Computed values

amorphous InGaZnO₄ cooled from the melt at 270 K/ps, 12 O atoms (those within 4 Å of the defect) at an O vacancy holding one H (charge +1; as H on metal; the missing O was bonded to 2 In and 2 Ga; nearest metals Ga at 1.9 Å, In at 2.2 Å, Ga at 2.6 Å, In at 2.8 Å and In at 3.5 Å) / r2SCAN (remark: not checked against measurements; a learned potential made the glass; without the cell's charged background, about 0.2 eV higher per unit of positive charge) / average defect-induced change in the initial-state O 1s binding energy of the same atoms: -0.02 eV